crystal & symmetry & case & theory & result \\
\hline
tetragonal Y3NbRu4 & P4/mmm, #123 & - & DFT (r2SCAN) & lattice constant a 3.301 angstrom; c-axis length 13.59 angstrom; density 8.565 g/cm³; average nearest-neighbour interatomic distance 2.831 angstrom \\
trigonal Si3GeSn2 & P3m1, #156 & (0001) biaxial strain, ε = -2.25% & hybrid DFT (HSE06) & lattice constant a 4.045 angstrom; c-axis length 10.26 angstrom; density 4.505 g/cm³; average nearest-neighbour interatomic distance 2.452 angstrom; min. Ge–1NN distance 2.456 angstrom; longest Ge bond length in the first coordination shell 2.649 angstrom \\